DFT results

PBEsol run on ScAlP2(11-20) surface (P3m1, #156), slab thickness = 4.0 Å finished: ionisation energy = 5.34 eV
PBEsol run on Na3As-type Li3P, germanium on the phosphorus site (Ge(P)), 5.56% Ge doping, +2% biaxial strain in the (0001) plane finished: unit cell dimension a = 4.314 Å, length of lattice vector c = 7.532 Å, average of the 11 shortest interatomic distances from the doping site = 2.700 Å, relative change in volume per atom = 0.469 %
RPBE run on ZrOS (P213), (001) surface, 5.7 Å film finished: ionisation energy = 5.43 eV
LDA run on TiS, (11-20) film, about 8 Å thick, with Se for the outermost S (remark: doubtful) finished: work function φ = 4.00 eV